First-principles data

1. ThH2Cl2 [R-3m, #166]: r2SCAN+rVV10 6d orbital population per Th atom (occupied states) 2.2, 5f orbital population per Th atom (occupied states) 0.6, Th 5f-band center vs. VBM (occupied states) -1.33 eV, 1s orbital population per H atom (occupied states) 1.0, H 1s-band center vs. VBM (occupied states) -2.30 eV, 3p orbital population per Cl atom (occupied states) 5.3